Calculated properties

With AM05, we obtain for MgScPtAu (F$\bar{4}$3m) a density of states within about 0.2 eV of the Fermi level of 0.502 states/eV per atom and a mean Fermi velocity of 7.778 10⁵ m/s. Calculations on germanium phosphide (R3m) (constrained to the SiP lattice) with rev-vdW-DF2 yield a density of states within about 0.2 eV of the Fermi level of 0.062 states/eV per atom. Calculations on YSbSe (I4/mmm) with r²SCAN-L yield a density of states within about 0.2 eV of the Fermi level of 0.063 states/eV per atom. With hybrid DFT (HSE06), we obtain for TiIrSi (P-62m) a density of states within about 0.2 eV of the Fermi level of 0.358 states/eV per atom. With OFR2, we obtain for NbAuIn$_2$ (P4/mmm) a density of states within about 0.2 eV of the Fermi level of 0.361 states/eV per atom and a mean Fermi velocity of 4.657 10⁵ m/s. With HISS, we obtain for ZrOsSi (P$\bar{6}$2m) a density of states within about 0.2 eV of the Fermi level of 0.379 states/eV per atom. With DFT (LDA), we obtain for TiSeTe (P$\bar{3}$m1) (constrained to the HfSeTe lattice) (remark: doubtful) a density of states within about 0.2 eV of the Fermi level of 0.525 states/eV per atom. Calculations on Mg$_2$In (I4/mmm) with OFR2 (remark: doubtful) yield a density of states within about 0.2 eV of the Fermi level of 0.368 states/eV per atom. Calculations on HfPtGe (P$\bar{6}$2m) with rev-vdW-DF2 yield a density of states within about 0.2 eV of the Fermi level of 0.358 states/eV per atom and an energy relative to the F-43m structure of 134.0 meV/atom. Calculations on Nb$_4$Ti$_3$Mo$_2$ (P$\bar{3}$m1) (constrained to the Nb$_4$W$_3$Mo$_2$ lattice) with LAK yield a density of states within about 0.2 eV of the Fermi level of 1.305 states/eV per atom. Calculations on TiIr (Pmma) with v2-sregTM yield a density of states within about 0.2 eV of the Fermi level of 0.813 states/eV per atom and a mean Fermi velocity of 4.149 10⁵ m/s. Calculations on Hf2WSn3 (R-3m) with r²SCAN+SOC yield a density of states within about 0.2 eV of the Fermi level of 0.821 states/eV per atom. Calculations on Ta$_2$Nb$_7$ (C2/m) ((100) plane strained biaxially by -2%) with optB88-vdW yield a density of states within about 0.2 eV of the Fermi level of 1.461 states/eV per atom. Calculations on Zr$_4$BN$_3$ (Pm$\bar{3}$m) with TM yield a density of states within about 0.2 eV of the Fermi level of 0.325 states/eV per atom. With hybrid DFT (HSE06), we obtain for Sr$_2$Ir$_2$InSi (P4mm) a density of states within about 0.2 eV of the Fermi level of 0.390 states/eV per atom. Calculations on La3As2Se (Immm) (on the lattice of La3As2S) with DFT (r2SCAN) yield a density of states within about 0.2 eV of the Fermi level of 0.293 states/eV per atom. With DFT (PBEsol), we obtain for Ta$_4$Au (Fmmm) ((010) plane strained biaxially by -2%) a density of states within about 0.2 eV of the Fermi level of 0.867 states/eV per atom, an energy relative to the unstrained cell of 11.81 meV/atom and a mean in-plane stress, positive in tension of -6.220 GPa. Calculations on TaPt$_2$ (Immm) (P = 6 GPa) with r²SCAN+SOC yield a density of states within about 0.2 eV of the Fermi level of 0.493 states/eV per atom and a mean Fermi velocity of 6.187 10⁵ m/s. With TM, we obtain for ordered Zr$_{2.5}$Ti$_{0.5}$Sn (I4/mmm) (under +3% shear between [001] and [110]) a density of states within about 0.2 eV of the Fermi level of 1.231 states/eV per atom, an energy relative to the unstrained cell of 4.672 meV/atom and a shear stress of 2.461 GPa. Calculations on Pd$_5$SnSe$_2$ (I4/mmm) ((001) plane strained biaxially by +1.5%) with r²SCAN+D3(BJ) yield a density of states within about 0.2 eV of the Fermi level of 0.460 states/eV per atom, an energy relative to the unstrained cell of 2.844 meV/atom and a mean in-plane stress, positive in tension of 1.493 GPa. Calculations on ordered Mg$_{0.25}$Cd$_{0.75}$ (Pm$\bar{3}$m) (constrained to the MgIn$_3$ lattice) with hybrid DFT (HSE06) yield a density of states within about 0.2 eV of the Fermi level of 0.370 states/eV per atom and a mean Fermi velocity of 14.12 10⁵ m/s. With PBEsol+SOC, we obtain for Mg3TaIr4 (P4/mmm) a density of states within about 0.2 eV of the Fermi level of 0.206 states/eV per atom. Calculations on W3S2Se4 (P3m1) with DFT (LDA) (remark: doubtful) yield a density of states within about 0.2 eV of the Fermi level of 0.380 states/eV per atom. With rMS-RPBEl, we obtain for ordered GeS$_{0.5}$Se$_{0.5}$Te (P3m1) a density of states within about 0.2 eV of the Fermi level of 0.673 states/eV per atom. With r²SCAN+D3(BJ), we obtain for TiVTaS$_6$ (P3m1) (constrained to the TiSnTaS$_6$ lattice) a density of states within about 0.2 eV of the Fermi level of 0.427 states/eV per atom, a spin polarisation near the Fermi level of 43.32 % and a largest spin moment on one atom of 1.295 μB. With SOGGA11, we obtain for Ti3S3Se2Te (R3) (at 2 GPa) a density of states within about 0.2 eV of the Fermi level of 0.318 states/eV per atom. Calculations on CdPdNiIn (F$\bar{4}$3m) (constrained to the MgPdNiIn lattice) with SOGGA11 yield a density of states within about 0.2 eV of the Fermi level of 0.511 states/eV per atom, a mean Fermi velocity of 7.174 10⁵ m/s and a largest spin moment on one atom of 0.000 μB. With DFT (r2SCAN), we obtain for Ti2VSi3 (Amm2) a density of states within about 0.2 eV of the Fermi level of 0.554 states/eV per atom. With optB88-vdW, we obtain for YTiAl (P4/nmm) (constrained to the YHfAl lattice) a density of states within about 0.2 eV of the Fermi level of 1.457 states/eV per atom. Calculations on Ba2IrCu (R3m) (-0.75% biaxial strain in the (0001) plane) with DFT (r2SCAN) yield a density of states within about 0.2 eV of the Fermi level of 0.516 states/eV per atom, an energy relative to the unstrained cell of 1.197 meV/atom and a mean in-plane stress, positive in tension of -0.734 GPa. Calculations on WZr$_2$TiN$_2$ (Amm2) with MS0 yield a density of states within about 0.2 eV of the Fermi level of 0.542 states/eV per atom. Calculations on In$_4$Bi (P$\bar{3}$m1) (uniaxial strain ∥ [1$\bar{1}$00]: -0.8%) with hybrid DFT (HSE06) yield a density of states within about 0.2 eV of the Fermi level of 0.377 states/eV per atom, an energy relative to the unstrained cell of 0.215 meV/atom and a uniaxial stress, positive in tension of -0.323 GPa.